Computed values

compound & space group & method & result \\
\hline
cubic Cs$_{2}$TlLuF$_{6}$ & Fm$\bar{3}$m, No. 225 & PBE & formation energy -3.1 eV/atom \\
AgBi2AuSe4 & C2/c & HSE06 & computed energy band gap 1.3 eV \\